First-principles data

We ran HSE06 on PtLaMgGe2 (I-4m2) and found that its mean density of states in a window of roughly ±0.4 eV centred on E_F is 0.204 states/eV per atom. When a neutral H interstitial in Ti3Hf2C2N3 (R-3m) (40-atom cell) is calculated with PBEsol, the mean density of states in a window of roughly ±0.4 eV centred on E_F is 0.310 states/eV per atom. We ran r2SCAN on PdCo3 (P4/mmm) and found that its mean density of states in a window of roughly ±0.4 eV centred on E_F is 0.790 states/eV per atom, its spin polarization near the Fermi level is -64.47 % and its largest single-site spin moment (m_max) is 2.082 μ_B. We ran PBEsol on a neutral Ga vacancy (12-fold site) in Ga5Rh2 (P-1) (calculated in a cell of 28 atoms) and found that its mean density of states in a window of roughly ±0.4 eV centred on E_F is 0.257 states/eV per atom. When the neutral Sr self-interstitial in Sn3Rh6SrAs (P-6m2) (calculated in a cell of 33 atoms) is calculated with PBEsol, the mean density of states in a window of roughly ±0.4 eV centred on E_F is 0.394 states/eV per atom. When Ga substituting for Pd in B2 PdAl (Pm-3m) (12.5% Ga) is calculated with MS-B86bl, the mean density of states in a window of roughly ±0.4 eV centred on E_F is 0.265 states/eV per atom. We ran r2SCAN on Rh substituting for Pt in VPt3 (Pm-3m) (1 in 24) (remark: doubtful) and found that its mean density of states in a window of roughly ±0.4 eV centred on E_F is 0.874 states/eV per atom, its spin polarization near the Fermi level is 60.79 %, its total magnetic moment per cell is 9.547 μ_B and its largest single-site spin moment (m_max) is 1.768 μ_B. When Sn substituting for Cu in cupric oxide (P4_2/mmc) (on 1 of 16 sublattice sites) is calculated with OFR2, the mean density of states in a window of roughly ±0.4 eV centred on E_F is 0.571 states/eV per atom. When a neutral Si vacancy in Pt2MgSrSi2 (P-3m1) (calculated in a cell of 54 atoms) is calculated with OFR2, the mean density of states in a window of roughly ±0.4 eV centred on E_F is 0.389 states/eV per atom. We ran r2SCAN on Mg substituting for Ti (site 1 of 3) in Cu3CoTi4 (P4mm) (on 1 of 16 sublattice sites) and found that its mean density of states in a window of roughly ±0.4 eV centred on E_F is 0.720 states/eV per atom, its spin polarization near the Fermi level is -17.18 %, its total magnetic moment per cell is 7.143 μ_B and its largest single-site spin moment (m_max) is 1.674 μ_B. When Al substituting for Ni in CuNi2Mo (P4/mmm) (on 1 of 16 sublattice sites) is calculated with r2SCAN, the mean density of states in a window of roughly ±0.4 eV centred on E_F is 0.698 states/eV per atom. We ran LDA on Al3Cu3Ni2 (P-62m) and found that its mean density of states in a window of roughly ±0.4 eV centred on E_F is 0.295 states/eV per atom. When In6N3PAs2 (P31m) is calculated with r2SCAN, the mean density of states in a window of roughly ±0.4 eV centred on E_F is 0.126 states/eV per atom. When In substituting for Pd in AuPdTi6 (Pm-3) (on 1 of 4 sublattice sites) is calculated with PBEsol, the mean density of states in a window of roughly ±0.4 eV centred on E_F is 1.147 states/eV per atom. We ran AM05 on Pd substituting for Ni (site 3 of 3) in Ni5Pt6P (Immm) (with 20% palladium) and found that its mean density of states in a window of roughly ±0.4 eV centred on E_F is 1.317 states/eV per atom, its spin polarization near the Fermi level is -35.11 %, its total magnetic moment per cell is 3.486 μ_B and its largest single-site spin moment (m_max) is 0.706 μ_B. We ran HSE06 on Al substituting for In in InSc3C (R-3m) (on 1 of 7 sublattice sites) (remark: doubtful: the average over energy may be far from the value at the Fermi level itself, and can even change the other way) and found that its mean density of states in a window of roughly ±0.4 eV centred on E_F is 0.120 states/eV per atom. We ran MS-PBEl on F substituting for O (site 2 of 2) in Cs4O5At (I4) (on 1 of 15 sublattice sites) and found that its mean density of states in a window of roughly ±0.4 eV centred on E_F is 0.196 states/eV per atom. When Cl substituting for C (site 3 of 3) in Al2TaTi4C3 (R3m) (on 1 of 12 sublattice sites) is calculated with PBEsol, the mean density of states in a window of roughly ±0.4 eV centred on E_F is 0.375 states/eV per atom. When Hf substituting for Zr (site 2 of 2) in V2Zr3C5 (R-3m) (on 1 of 12 sublattice sites) is calculated with r2SCAN+SOC (remark: doubtful: the cells may differ in a second way, such as a distortion that only some of them made, so their differences needn't come from the stated change), the mean density of states in a window of roughly ±0.4 eV centred on E_F is 0.275 states/eV per atom. We ran HSEsol on Cd substituting for Ga in Sn2GaAu2 (Cmc2_1) (on 1 of 6 sublattice sites) and found that its mean density of states in a window of roughly ±0.4 eV centred on E_F is 0.261 states/eV per atom. When Cu2SrO3 (P2/m) is calculated with LAK, the mean density of states in a window of roughly ±0.4 eV centred on E_F is 0.301 states/eV per atom. When Cu substituting for Ru (site 1 of 4) in Ir3Ru7 (P-6m2) (with 4.76% copper) is calculated with rev-vdW-DF2, the mean density of states in a window of roughly ±0.4 eV centred on E_F is 0.896 states/eV per atom. When Ti substituting for Y (next to 12 Si) in PtY2Si3 (P6/mmm) (on 1 of 8 sublattice sites) is calculated with PBEsol, the mean density of states in a window of roughly ±0.4 eV centred on E_F is 0.354 states/eV per atom. When a neutral Al-on-Cr antisite defect (site 1 of 4) in AlCr8Zr3 (P3m1) (calculated in a cell of 36 atoms) is calculated with LDA, the mean density of states in a window of roughly ±0.4 eV centred on E_F is 1.057 states/eV per atom. When Au substituting for Pt (next to 8 Fe, 1 Ni and 3 Pt) in NiPt4Co2Fe3 (Pmm2) (on 1 of 16 sublattice sites) is calculated with r2SCAN, the mean density of states in a window of roughly ±0.4 eV centred on E_F is 0.673 states/eV per atom, the spin polarization near the Fermi level is -56.19 %, the total magnetic moment per cell is 61.11 μ_B and the largest single-site spin moment (m_max) is 3.190 μ_B. When a neutral P-on-Pd antisite defect in MoPdP2 (P6_3/mmc) (calculated in a cell of 32 atoms) is calculated with r2SCAN, the mean density of states in a window of roughly ±0.4 eV centred on E_F is 0.368 states/eV per atom. When a neutral Au vacancy (next to 5 Au and 7 Cu) in Cu7Au5 (C2/m) (calculated in a cell of 36 atoms) is calculated with LDA, the mean density of states in a window of roughly ±0.4 eV centred on E_F is 0.295 states/eV per atom. We ran PBEsol on a neutral As vacancy in La2AsSe (R-3m) (calculated in a cell of 28 atoms) and found that its mean density of states in a window of roughly ±0.4 eV centred on E_F is 0.503 states/eV per atom. We ran r2SCAN on a neutral Co-on-Zr antisite defect in Co3ZrSi2 (P6/mmm) (calculated in a cell of 36 atoms) and found that its mean density of states in a window of roughly ±0.4 eV centred on E_F is 0.592 states/eV per atom, its spin polarization near the Fermi level is -10.15 %, its total magnetic moment per cell is 2.215 μ_B and its largest single-site spin moment (m_max) is 1.904 μ_B. When Bi2FeMgO6 (R3) is calculated with r2SCAN, the mean density of states in a window of roughly ±0.4 eV centred on E_F is 0.228 states/eV per atom, the spin polarization near the Fermi level is 98.68 % and the largest single-site spin moment (m_max) is 3.348 μ_B. When Zn substituting for Al in LaCo4Al (P-6m2) (1 in 6) is calculated with r2SCAN, the mean density of states in a window of roughly ±0.4 eV centred on E_F is 0.908 states/eV per atom, the spin polarization near the Fermi level is -53.26 %, the total magnetic moment per cell is 31.24 μ_B and the largest single-site spin moment (m_max) is 1.820 μ_B. When Pt substituting for Ni (site 3 of 3) in Ni5Mo (Cmmm) (on 1 of 30 sublattice sites) is calculated with HSE06, the mean density of states in a window of roughly ±0.4 eV centred on E_F is 0.553 states/eV per atom.